DFT results

Compound & Symmetry & System & Method & Remark & q_Bader(I) [e] & Iodine atomic volume V from Bader partitioning [Å^3] \\
\hline
TaN & P-6m2 & bound I–vacancy pair, with the vacancy on the N site,, I with 6 Ta and 8 N neighbors & r2SCAN meta-GGA & - & -0.65 & 17.6 \\
Ni3Al & Pm-3m & interstitial I, another low site, I takes a site of Al and pushes that atom out, I next to 12 Ni, one Al atom moved from its own site to a site of Ni, host Ni displaced off the lattice sites, 0.04 Å from the nearest ideal Al site & r2SCAN meta-GGA & run without spin, though r2SCAN would give the crystal moments & 0.03 & 17.0 \\